formula	symmetry	case	theory	magnetization M [μB per atom]
Ni2CuGa	P4/mmm	on the lattice of Pt2CuGa	AM05	0.0